cyclo[CCCCCH(O)CH]_ad → CCHCH(O)CCC_ad on the (110) surface of Mo; rev-vdW-DF2 (remark: this method missed its lab check); ETS − EIS, with the adsorbed reactant as initial state: 0.44 eV
surface reaction CHNH_ads → CH_ads + NH_ads over Ru(10-15); optB88-vdW//rev-vdW-DF2 (remark: the same calculation in rev-vdW-DF2 missed its lab check); ETS − EIS, with the adsorbed reactant as initial state: 0.83 eV
H-transfer step from adsorbed CH2OH to the Ir(211) surface, CH2OH* → HCHO* + H*; RPBE//rev-vdW-DF2; ETS − EIS, with the adsorbed reactant as initial state: 0.69 eV
the reaction SiBr3Cl* → SiBr2Cl* + Br* on Si-terminated C54-TiSi2(111); optB88-vdW//rev-vdW-DF2 (remark: the same calculation in rev-vdW-DF2 missed its lab check); ETS − EIS, with the adsorbed reactant as initial state: 0.41 eV; energy of the activated complex relative to the reactant in the gas phase: -0.18 eV
reaction Rh(CH2CHCHCH2)(Cp)* → Rh(CH2CHCHCH2)* + (Cp)* on Rh(111); r2SCAN+rVV10//rev-vdW-DF2 (remark: the same calculation in rev-vdW-DF2 missed its lab check; the saddle has no imaginary mode on a rigid slab; the slab's lower magnetic state isn't used); ETS − EIS, with the adsorbed reactant as initial state: 0.00 eV; energy of the activated complex relative to the reactant in the gas phase: -3.29 eV
hydrogen loss from adsorbed NH2 (NH2* → NH* + H*) on the Mo/Si-terminated (110) slab of tetragonal MoSi2; rev-vdW-DF2 (remark: this method missed its lab check; a much lower path may exist); ETS − EIS, with the adsorbed reactant as initial state: 1.14 eV
cyclo[CCHCHCHCH]_ad → CHCHCHCHC_ad on the (110) surface of W; rev-vdW-DF2 (remark: this method missed its lab check); ETS − EIS, with the adsorbed reactant as initial state: 0.41 eV